DFT results

| Compound | Space group | System | Method | Result |
|---|---|---|---|---|
| VMn5Ga4 | P4/mmm | - | PBEsol | formation energy -0.1 eV per atom |
| PdN2O6 | - | freestanding sheet | HSE06 | EA 4.7 eV |
| ScOCl | Pmmn, no. 59 | freestanding sheet, thickness of 2 layers | r2SCAN+D3(BJ) | cleavage energy Ecl 0.2 J/m2 |
| Mn3Co | Fm-3m | Fe substituting for Mn (next to 8 Mn), 1 in 24 | r2SCAN | density of electronic states g(E) within roughly 0.4 eV on either side of the Fermi level 0.969 states/eV per atom; spin polarisation near the Fermi level 1.29 %; total spin magnetic moment of the cell 86.08 μ_B; highest spin moment of any atom 3.425 μ_B |
| RhTi2C | R-3m, no. 166 | B-on-C substitution, 1 out of 7 | PET-OMat-S (machine-learned potential) | ΔE_sub 1.2 eV |
| AlTa2C MAX phase | P6_3/mmc, no. 194 | - | PET-OMat-S (machine-learned potential) | mean atomic volume 15 A^3/atom |
| ErNi2P2 | I4/mmm | Zn substituting for Ni, 25% Zn | HSE06 | density of electronic states g(E) within roughly 0.4 eV on either side of the Fermi level 0.272 states/eV per atom; spin polarisation near the Fermi level -1.94 %; total spin magnetic moment of the cell 5.964 μ_B; highest spin moment of any atom 2.964 μ_B |
| MoV2Te6 | C2/m, no. 12 | freestanding sheet, thickness of 2 layers | HSE06+D3(BJ) | workfunction 4.7 eV |